At the r²SCAN level, CsRbGa2S4 (space group C2) shows a ΔH_mix relative to CsGaS2 (C2/c) and RbGaS2 (C2/c) of 3.992 meV/atom.